Computed values

According to r2SCAN+rVV10, monolayer PtSSe stacked on monolayer W<sub>0.5</sub>Mo<sub>0.5</sub>Te<sub>2</sub> has an interface binding energy of 15.8 meV Å⁻², an interlayer distance of 3.68 Å and a potential step due to the interface dipole of 0.0612 eV.
At the r2SCAN+rVV10 level, monolayer PtSeS stacked on monolayer W<sub>0.5</sub>Mo<sub>0.5</sub>Se<sub>2</sub> shows an interface binding energy of 16.3 meV Å⁻², an interlayer distance of 3.41 Å and a potential step due to the interface dipole of 0.145 eV.